We ran PBEsol on thortveitite-type indium germanate (+1.2% [100]/[010] shear strain) and found that its calculated band-gap energy is 1.99 eV. In experiments on unstrained In2Ge2O7 (C2/m), the band gap is 4.43 eV.

We ran HSE12 on orthorhombic bismuth indate (BiInO3) (Pnma, no. 62) and found that its calculated band-gap energy is 4.06 eV.

When Ga3AlBP5 (R3m) (-1.5% uniaxial strain along [11-20]) is calculated with HSE06, the calculated band-gap energy is 1.51 eV.

When HfNbBN (R3m) (on the lattice of HfNbCN) is calculated with HSE12, the calculated band-gap energy is 0.00 eV.

When MoIr2Al (P4/mmm) is calculated with LDA, the calculated band-gap energy is 0.00 eV.

We ran DD-r2SCANH+SOC on cubic double perovskite strontium aluminum niobate and found that its calculated band-gap energy is 5.45 eV.

When trigonal Au2TiYGe2 (P3m1, no. 156) (with the lattice vectors of YScAu2Ge2) is calculated with HSE06, the calculated band-gap energy is 0.00 eV.

We ran HSE06 on orthorhombic Zr2CaSrO6 (Imm2, no. 44) (with the lattice vectors of SrCaTi2O6) and found that its calculated band-gap energy is 5.65 eV.

When hexagonal tantalum diarsenide (TaAs2) (P6222, no. 180) is calculated with HSE06, the calculated band-gap energy is 0.00 eV.

When orthorhombic MoV2O8 (Cmm2, no. 35) is calculated with PBEsol, the calculated band-gap energy is 0.83 eV.

We ran HISS on tetragonal AuNb (P4/mmm, no. 123) and found that its calculated band-gap energy is 0.00 eV.

We ran HSE06 on trigonal Cr6O (P-31m, no. 162) and found that its calculated band-gap energy is 0.00 eV.

When monoclinic La6Sb2Bi3As (C2, no. 5) is calculated with HSE06, the calculated band-gap energy is 0.00 eV.

When hexagonal AlPd2Y (P63/mmc, no. 194) (+3.38% [11-20]/[1-100] shear strain) is calculated with optB86b-vdW, the calculated band-gap energy is 0.00 eV.

When pyrite-type magnesium ditelluride is calculated with HSE06, the calculated band-gap energy is 1.87 eV.

When tetragonal BSi2P (I-42d, no. 122) is calculated with r2SCAN, the calculated band-gap energy is 0.55 eV.

We ran TASK on PbZnO2 (Pnma) (at 8 GPa) and found that its calculated band-gap energy is 2.86 eV.

When trigonal PdPt2LaSi2 (P-3m1, no. 164) is calculated with HISS, the calculated band-gap energy is 0.00 eV.

We ran HSE12 on TaNbZn (P4/nmm) and found that its calculated band-gap energy is 0.00 eV.

When triclinic CdKSbBrCl5 (P1, no. 1) is calculated with PBEsol, the calculated band-gap energy is 3.28 eV.

When orthorhombic In3CuLa4 (Pmm2, no. 25) is calculated with HISS+SOC, the calculated band-gap energy is 0.00 eV.

When PbSi7 (Cm) is calculated with HSE06, the calculated band-gap energy is 0.48 eV.

We ran HSE06 on hexagonal ZnTi2 (P63/mmc, no. 194) (with the lattice vectors of Ti2Al) and found that its calculated band-gap energy is 0.00 eV.

When rhombohedral RuTiCN (R-3m, no. 166) is calculated with HISS+SOC, the calculated band-gap energy is 0.00 eV.